DFT results

cubic silver tetracyanoborate (P-43m, #215), substitutional Cr impurity at the B site, substitution level 1/4 | WC (remark: doubtful: it includes the strain energy of another functional's geometry) | energy of substitution 3.63 eV
hexagonal ZnMgO2 (P63mc, #186), neutral vacancy on the O sublattice (next to 1 Mg and 3 Zn), 32-atom supercell, referenced to the pure elements | MS1 (remark: doubtful: it includes the strain energy of another functional's geometry) | formation energy E_f 4.38 eV
trigonal Al2Ta5TiC4 (P3m1, #156), substitutional Ge impurity at the Al site (next to 6 Al and 6 Ta), substitution level 1/8 | GAM | density of electronic states g(E) within roughly 0.4 eV on either side of the Fermi level 0.285 states/eV per atom
monoclinic Zn4Ni2Cu2SiGe (P2/m, #10) | r²SCAN+rVV10 | E_f -0.16 eV atom⁻¹
hexagonal GaNaSi (P63/mmc, #194), (11-20) surface, t_film = 8.2 Å | r²SCAN | average nearest-neighbor distance 2.568 angstrom | film thickness t from the outermost nuclear positions 6.794 angstrom | minimum atomic pair distance r_min 2.271 angstrom
rhombohedral In2Ti5N3 (R-3m, #166), substitutional Ge impurity at the In site, substitution level 1/8 | GGA-PBEsol | density of electronic states g(E) within roughly 0.4 eV on either side of the Fermi level 0.515 states/eV per atom
ferroelectric LiNbO3 (R3c) | HSE | calculated width of the largest electronic gap close to E_F 5.036 eV | calculated HOMO-LUMO energy gap ΔE_HL 5.036 eV; vs lab value: band gap 4.0 eV (approximate)
tetragonal Ac2MgO4 (I4/mmm, #139), (100) surface, t_film = 5.9 Å | HISS | calculated bandgap energy 2.91 eV
orthorhombic VNbO5 (Pnma, #62), substitutional Zr impurity at the Nb site, substitution level 1/4 | r²SCAN+rVV10 | highest spin moment of any atom 0.271 μB
LiPd2 (Fd-3m), Cu substituting for Li, 1 in 8 | AM05 | density of electronic states g(E) within roughly 0.4 eV on either side of the Fermi level 0.490 states/eV per atom
orthorhombic Fe5B2 (Cmmm, #65), (100) surface, t_film = 5.8 Å | AM05 | electron work function 4.07 eV
Pt4AgCu5, (101) film, about 8 Å thick ({501} on the underlying tetragonal axes) | HSE | electron work function 4.81 eV
monoclinic Bi2FeF8 (C2/m, #12), (001) surface, t_film = 8.8 Å | HISS | calculated bandgap energy 4.16 eV
rhombohedral NbCu3S3Se (R3m, #160), substitutional P impurity at the Se site, substitution level 1/4 | r²SCAN+D3(BJ)+SOC | energy of substitution 1.75 eV
trigonal V2WNbS8 (P3m1, #156) | r²SCAN+rVV10 | density of electronic states g(E) within roughly 0.4 eV on either side of the Fermi level 0.256 states/eV per atom | degree of spin polarisation around E_F -40.23 % | highest spin moment of any atom 0.970 μB
monoclinic Ga2Sr5 (C2/c, #15) | GGA-PBEsol | density of electronic states g(E) within roughly 0.4 eV on either side of the Fermi level 1.063 states/eV per atom
hexagonal strontium nickelate (P63mc, #186), (10-10) surface, t_film = 13.9 Å | r²SCAN | electron affinity (EA) 2.84 eV
cubic CsTe2O6 (Fd-3m, #227), neutral vacancy on the Cs sublattice, 36-atom supercell, referenced to the pure elements | GGA-PBEsol | formation energy E_f 3.85 eV
orthorhombic Co12Mn2MoV (Imm2, #44) | r²SCAN (remark: doubtful: the cells may be in different spin or electronic states, so their differences needn't come from the stated change) | theoretical density 8.803 g/cm3 | average nearest-neighbor distance 2.472 angstrom
tetragonal Zn4Sc5Mg (P4/mmm, #123) | r²SCAN | E_f -0.35 eV atom⁻¹
Hf2S3Te, sheet | BEEF-vdW (remark: doubtful) | ionization potential (IP) 5.26 eV
TiSiSb (P4/nmm), (100) surface, 5.4 Å film | HSE | electron work function 4.38 eV
rhombohedral scandium(I) chloride (R-3m, #166) | rVV10 | volume per atom 23.4 Å³/atom
Co2P2O7 (C2/m), (110) surface, 5.0 Å film | LDA+U | total magnetic moment per atom 0.55 Bohr magnetons per atom